Simulation summary

At the RPBE level, Ru₂Al₃ (No. 139) (Os2Al3-type structure, in tension along [100], other stresses relaxed) shows a true tensile stress (at 11.9% tensile strain) of 18.9 GPa, a true tensile stress (at 12.5% tensile strain) of 18.8 GPa, a true tensile stress (at 13.1% tensile strain) of 18.3 GPa, a true tensile stress (at 13.8% tensile strain) of 17.9 GPa and a true tensile stress (at 15% tensile strain) of 16.7 GPa.